First-principles data

formula & symmetry & functional & result \\
\hline
potassium tetracyanopalladate(II) (K$_{2}$Pd(CN)$_{4}$) & I4$_{1}$/amd & PBE0 & formation enthalpy -0.13 eV atom⁻¹ \\
SrGa & Pm$\bar{3}$m & DFT-r2SCAN & width of the hyperbolic energy window 0.00 eV; CIELAB chroma C*$_{ab}$ 9; CIE 1976 lightness (L*) 80; a* (redness/greenness) 7; colour coordinate b* -6; solar absorption efficiency of a flat surface 33 % \\